Computed values

Task: estimate the DFT-PBE result for NaLiAl2Si4O12 (space group C2) (remark: doubtful: it includes the strain energy of another functional's geometry).
Answer: ΔH_mix relative to NaAlSi₂O₆ (C2/c) and LiAlSi₂O₆ (C2/c) 5.565 meV/atom